r2SCAN+rVV10 predicts that a gain peak (mostly the symmetric C-H stretch of CH3 bonded to N) in the infrared difference spectrum (after less before, reacting groups only, field normal to the surface, 20 cm-1 line width) of the step O-H* + SiMe2(NMe2)2 → O-SiMe2(NMe2)* + HNMe2 on α-cristobalite SiO2(101) with 4.9 single silanols per nm² (1.6 nm² cell) (remark: not checked against measurements; the product may have lower forms) has a height-matched single-line IR intensity gained per simulation cell of 30 km/mol.
r2SCAN+rVV10 gives a gain peak (mostly the antisymmetric stretch of H bonded to two Si) in the infrared difference spectrum (after less before, reacting groups only, field normal to the surface, 20 cm-1 line width) of the step SiH2Cl* → SiH* + HCl(g) (at two bonded surface atoms (Si-SiH2Cl and Si-H)) on otherwise H-covered Si(110) (1.3 nm² cell) (remark: not checked against measurements; this method's intensities are noisy on Si and Ge, and weak ones by twofold or more; the product may have lower forms) a height-matched single-line IR intensity gained per simulation cell of 58 km/mol.